Relaxed structures from a DFT study of Pt2Si (I4/mmm); in shear on (011) along [11-1]

They can include metastable forms, forms that only their symmetry keeps from distorting, and reference structures, such as a clean host or a free molecule. Many lattices were held, and may come from another functional.

The crystal (Pt2Si), relaxed in r2SCAN with its shear strain held at 1.4% and its other strains free:
{"group": "P-1", "cell": {"a": 3.939, "b": 3.968, "c": 4.056, "alpha": 118.96, "beta": 118.77, "gamma": 90.13}, "sites": [["Pt", "2i", 0.2499, 0.7493, 0.4992], ["Si", "1a", 0, 0, 0]]}

The crystal (Pt2Si), relaxed in r2SCAN with its shear strain held at 3.5% and its other strains free:
{"group": "P-1", "cell": {"a": 3.934, "b": 4.007, "c": 4.021, "alpha": 119.05, "beta": 118.58, "gamma": 90.35}, "sites": [["Pt", "2i", 0.2498, 0.7483, 0.4982], ["Si", "1a", 0, 0, 0]]}

The crystal (Pt2Si), relaxed in r2SCAN with its shear strain held at 7% and its other strains free:
{"group": "P-1", "cell": {"a": 3.933, "b": 4.01, "c": 4.017, "alpha": 119.06, "beta": 118.55, "gamma": 90.36}, "sites": [["Pt", "2i", 0.2498, 0.7482, 0.498], ["Si", "1a", 0, 0, 0]]}

The crystal (Pt2Si), relaxed in r2SCAN with its shear strain held at 2.45% and its other strains free:
{"group": "P-1", "cell": {"a": 3.936, "b": 3.987, "c": 4.038, "alpha": 119.0, "beta": 118.68, "gamma": 90.24}, "sites": [["Pt", "2i", 0.2498, 0.7488, 0.4986], ["Si", "1a", 0, 0, 0]]}

The crystal (Pt2Si), relaxed in r2SCAN with its shear strain held at 2.98% and its other strains free:
{"group": "P-1", "cell": {"a": 3.935, "b": 3.997, "c": 4.029, "alpha": 119.02, "beta": 118.63, "gamma": 90.29}, "sites": [["Pt", "2i", 0.2498, 0.7486, 0.4984], ["Si", "1a", 0, 0, 0]]}

The crystal (Pt2Si), relaxed in r2SCAN with its shear strain held at 4.37% and its other strains free:
{"group": "P-1", "cell": {"a": 3.931, "b": 4.006, "c": 4.023, "alpha": 119.09, "beta": 90.43, "gamma": 118.49}, "sites": [["Pt", "2i", 0.2498, 0.4977, 0.7479], ["Si", "1a", 0, 0, 0]]}

The crystal (Pt2Si), relaxed in r2SCAN with its shear strain held at 6.12% and its other strains free:
{"group": "P-1", "cell": {"a": 3.931, "b": 4.003, "c": 4.026, "alpha": 119.1, "beta": 90.45, "gamma": 118.48}, "sites": [["Pt", "2i", 0.2498, 0.4976, 0.7478], ["Si", "1a", 0, 0, 0]]}

The crystal (Pt2Si), relaxed in r2SCAN with its shear strain held at 5.68% and its other strains free:
{"group": "P-1", "cell": {"a": 3.948, "b": 3.99, "c": 4.04, "alpha": 119.17, "beta": 90.78, "gamma": 118.56}, "sites": [["Pt", "2i", 0.2499, 0.4978, 0.7479], ["Si", "1a", 0, 0, 0]]}

The crystal (Pt2Si), relaxed in r2SCAN with its shear strain held at 5.25% and its other strains free:
{"group": "P-1", "cell": {"a": 3.934, "b": 3.993, "c": 4.038, "alpha": 119.14, "beta": 90.58, "gamma": 118.46}, "sites": [["Pt", "2i", 0.2498, 0.4975, 0.7476], ["Si", "1a", 0, 0, 0]]}

The crystal (Pt2Si), relaxed in PBEsol with its shear strain held at 1.4% and its other strains free:
{"group": "P-1", "cell": {"a": 3.927, "b": 3.955, "c": 4.045, "alpha": 118.95, "beta": 118.77, "gamma": 90.13}, "sites": [["Pt", "2i", 0.2499, 0.7493, 0.4992], ["Si", "1a", 0, 0, 0]]}

The crystal (Pt2Si), relaxed in PBEsol with its shear strain held at 3.5% and its other strains free:
{"group": "P-1", "cell": {"a": 3.923, "b": 3.994, "c": 4.01, "alpha": 119.05, "beta": 118.59, "gamma": 90.35}, "sites": [["Pt", "2i", 0.2498, 0.7482, 0.498], ["Si", "1a", 0, 0, 0]]}

The crystal (Pt2Si), relaxed in PBEsol with its shear strain held at 7% and its other strains free:
{"group": "P-1", "cell": {"a": 3.922, "b": 3.999, "c": 4.005, "alpha": 119.07, "beta": 118.56, "gamma": 90.37}, "sites": [["Pt", "2i", 0.2498, 0.748, 0.4978], ["Si", "1a", 0, 0, 0]]}

The crystal (Pt2Si), relaxed in PBEsol with its shear strain held at 2.45% and its other strains free:
{"group": "P-1", "cell": {"a": 3.925, "b": 3.975, "c": 4.028, "alpha": 119.0, "beta": 118.68, "gamma": 90.24}, "sites": [["Pt", "2i", 0.2498, 0.7487, 0.4985], ["Si", "1a", 0, 0, 0]]}

The crystal (Pt2Si), relaxed in PBEsol with its shear strain held at 2.98% and its other strains free:
{"group": "P-1", "cell": {"a": 3.924, "b": 3.984, "c": 4.019, "alpha": 119.03, "beta": 118.64, "gamma": 90.29}, "sites": [["Pt", "2i", 0.2498, 0.7484, 0.4983], ["Si", "1a", 0, 0, 0]]}

The crystal (Pt2Si), relaxed in PBEsol with its shear strain held at 4.37% and its other strains free:
{"group": "P-1", "cell": {"a": 3.921, "b": 3.996, "c": 4.009, "alpha": 119.09, "beta": 90.44, "gamma": 118.53}, "sites": [["Pt", "2i", 0.2497, 0.4976, 0.7478], ["Si", "1a", 0, 0, 0]]}

The crystal (Pt2Si), relaxed in PBEsol with its shear strain held at 6.12% and its other strains free:
{"group": "P-1", "cell": {"a": 3.922, "b": 3.991, "c": 4.015, "alpha": 119.11, "beta": 90.48, "gamma": 118.51}, "sites": [["Pt", "2i", 0.2497, 0.4974, 0.7476], ["Si", "1a", 0, 0, 0]]}

The crystal (Pt2Si), relaxed in PBEsol with its shear strain held at 5.68% and its other strains free:
{"group": "P-1", "cell": {"a": 3.925, "b": 3.985, "c": 4.022, "alpha": 119.14, "beta": 90.57, "gamma": 118.5}, "sites": [["Pt", "2i", 0.2497, 0.4973, 0.7475], ["Si", "1a", 0, 0, 0]]}

The crystal (Pt2Si), relaxed in PBEsol with its shear strain held at 5.25% and its other strains free:
{"group": "P-1", "cell": {"a": 3.926, "b": 3.984, "c": 4.024, "alpha": 119.14, "beta": 90.6, "gamma": 118.52}, "sites": [["Pt", "2i", 0.2497, 0.4974, 0.7475], ["Si", "1a", 0, 0, 0]]}

The crystal (Pt2Si), relaxed in RPBE with its shear strain held at 1.4% and its other strains free:
{"group": "P-1", "cell": {"a": 3.983, "b": 4.016, "c": 4.111, "alpha": 118.9, "beta": 118.7, "gamma": 90.13}, "sites": [["Pt", "2i", 0.2498, 0.7492, 0.4991], ["Si", "1a", 0, 0, 0]]}

The crystal (Pt2Si), relaxed in RPBE with its shear strain held at 3.5% and its other strains free:
{"group": "P-1", "cell": {"a": 3.976, "b": 4.055, "c": 4.075, "alpha": 119.0, "beta": 118.47, "gamma": 90.34}, "sites": [["Pt", "2i", 0.2497, 0.7482, 0.498], ["Si", "1a", 0, 0, 0]]}

The crystal (Pt2Si), relaxed in RPBE with its shear strain held at 7% and its other strains free:
{"group": "P-1", "cell": {"a": 3.974, "b": 4.062, "c": 4.069, "alpha": 119.02, "beta": 90.42, "gamma": 118.39}, "sites": [["Pt", "2i", 0.2498, 0.4977, 0.7479], ["Si", "1a", 0, 0, 0]]}

The crystal (Pt2Si), relaxed in RPBE with its shear strain held at 2.45% and its other strains free:
{"group": "P-1", "cell": {"a": 3.979, "b": 4.035, "c": 4.093, "alpha": 118.94, "beta": 118.58, "gamma": 90.24}, "sites": [["Pt", "2i", 0.2497, 0.7487, 0.4985], ["Si", "1a", 0, 0, 0]]}

The crystal (Pt2Si), relaxed in RPBE with its shear strain held at 2.98% and its other strains free:
{"group": "P-1", "cell": {"a": 3.978, "b": 4.045, "c": 4.084, "alpha": 118.97, "beta": 118.53, "gamma": 90.29}, "sites": [["Pt", "2i", 0.2497, 0.7485, 0.4983], ["Si", "1a", 0, 0, 0]]}

The crystal (Pt2Si), relaxed in RPBE with its shear strain held at 4.37% and its other strains free:
{"group": "P-1", "cell": {"a": 3.974, "b": 4.06, "c": 4.071, "alpha": 119.02, "beta": 90.44, "gamma": 118.38}, "sites": [["Pt", "2i", 0.2497, 0.4976, 0.7479], ["Si", "1a", 0, 0, 0]]}

The crystal (Pt2Si), relaxed in RPBE with its shear strain held at 6.12% and its other strains free:
{"group": "P-1", "cell": {"a": 3.975, "b": 4.048, "c": 4.084, "alpha": 119.06, "beta": 90.56, "gamma": 118.33}, "sites": [["Pt", "2i", 0.2497, 0.4973, 0.7476], ["Si", "1a", 0, 0, 0]]}

The crystal (Pt2Si), relaxed in RPBE with its shear strain held at 5.68% and its other strains free:
{"group": "P-1", "cell": {"a": 3.991, "b": 4.043, "c": 4.089, "alpha": 119.07, "beta": 90.8, "gamma": 118.44}, "sites": [["Pt", "2i", 0.2498, 0.4976, 0.7478], ["Si", "1a", 0, 0, 0]]}

The crystal (Pt2Si), relaxed in RPBE with its shear strain held at 5.25% and its other strains free:
{"group": "P-1", "cell": {"a": 3.977, "b": 4.047, "c": 4.086, "alpha": 119.07, "beta": 90.6, "gamma": 118.34}, "sites": [["Pt", "2i", 0.2498, 0.4974, 0.7476], ["Si", "1a", 0, 0, 0]]}
